First-principles data

Within rev-vdW-DF2, adsorbed MoBr2 on Mo(111) is found to have a shortest Mo-Mo bond length at the adsorbate/surface interface of 2.50 Å, a minimum adsorbate–surface Br–Mo distance of 2.59 Å and a Mo–Br bond distance in the adsorbate of 2.65 Å.